Formula; Space group; Functional; Static dielectric constant κ
ordered Ba0.8Ca0.2Te; I4/mmm; GGA-PBEsol; 16.3
CaPbS2; R-3m; GGA-PBEsol; 26.6